Calculated properties

Compound & Symmetry & Case & Method & Result \\
\hline
NiCo$_{2}$Mn & Pmm2, no. 25 & Ni$_{\mathrm{Co}}^{0}$ center (next to 6 Co, 4 Mn and 2 Ni), calculated in a cell of 32 atoms & PBE & density of states within about 0.4 eV of the Fermi energy 1.407 states/eV per atom; spin polarization around the Fermi energy 1.01 %; total spin moment per cell 44.64 μ_B; maximum atom-resolved spin moment 2.424 μ_B \\
Al$_{2}$CaCGe & P3m1, no. 156 & V$_{\mathrm{Al}}^{0}$ center (4-fold site), calculated in a cell of 30 atoms & PBEsol & density of states within about 0.4 eV of the Fermi energy 0.178 states/eV per atom \\
NiRuPt$_{2}$Si$_{4}$ & Pm, no. 6 & - & LDA & density of states within about 0.4 eV of the Fermi energy 0.325 states/eV per atom \\
ZrTi3Si8 & Amm2 & neutral Zr-on-Ti antisite (site 1 of 2), 36-atom cell & r2SCAN & density of states within about 0.4 eV of the Fermi energy 0.259 states/eV per atom \\
Al$_{3}$Pt$_{2}$ & P-3m1, no. 164 & Pd$_{\mathrm{Pt}}$ center, 1 of 12 replaced & PBE & density of states within about 0.4 eV of the Fermi energy 0.196 states/eV per atom \\
NbTa$_{2}$N$_{3}$ & P-6m2, no. 187 & S$_{\mathrm{N}}$ center (next to 3 Nb and 3 Ta), 1 of 12 replaced & PBEsol & density of states within about 0.4 eV of the Fermi energy 0.113 states/eV per atom \\
NiCo$_{2}$RuSi$_{8}$ & Pmmm, no. 47 & - & PBE & density of states within about 0.4 eV of the Fermi energy 0.334 states/eV per atom \\
NbSi$_{2}$C$_{3}$ & P3m1, no. 156 & P$_{\mathrm{C}}$ center (next to 1 Nb and 3 Si), 1 of 12 replaced & PW91 & density of states within about 0.4 eV of the Fermi energy 0.325 states/eV per atom \\
Pt$_{3}$Se$_{4}$Te$_{2}$ & P3m1, no. 156 & - & rev-vdW-DF2 & density of states within about 0.4 eV of the Fermi energy 0.328 states/eV per atom \\
ordered Sn$_{0.5}$Ge$_{0.25}$Si$_{0.25}$ & Pmm2, no. 25 & - & r²SCAN+SOC & density of states within about 0.4 eV of the Fermi energy 0.061 states/eV per atom \\
ordered Hf$_{0.5}$Ti$_{0.5}$N & P4/mmm, no. 123 & Zr$_{\mathrm{Ti}}$ center, Zr doping level: 25% & RPBE & density of states within about 0.4 eV of the Fermi energy 0.401 states/eV per atom \\
Al$_{3}$Cu & P4/mmm, no. 123 & Sn$_{\mathrm{Al}}$ center (next to 12 Al), 1 of 24 replaced & PBEsol & density of states within about 0.4 eV of the Fermi energy 0.339 states/eV per atom \\
antiperovskite Ca$_{3}$GeN & - & - & LDA & density of states within about 0.4 eV of the Fermi energy 0.684 states/eV per atom; G$_{H}$ 44.14 GPa; Hill-averaged Young's modulus 108.4 GPa; C11 122.7 GPa; C12 38.40 GPa; C44 45.51 GPa \\
TiMo$_{2}$NbN$_{4}$ & P2/m, no. 10 & W$_{\mathrm{Mo}}$ center (site 2 of 2), W doping level: 25% & PBEsol & density of states within about 0.4 eV of the Fermi energy 0.331 states/eV per atom \\
NiPd$_{2}$PtSiGe$_{3}$ & Pm, no. 6 & - & PBEsol & density of states within about 0.4 eV of the Fermi energy 0.284 states/eV per atom; ΔE$_{mix}$ vs. Pm PtPd$_{2}$NiGe$_{4}$ and Pm PtPd$_{2}$NiSi$_{4}$ 4.749 meV/atom \\
A15 GaNb$_{3}$ & - & - & rev-vdW-DF2 & density of states within about 0.4 eV of the Fermi energy 1.267 states/eV per atom \\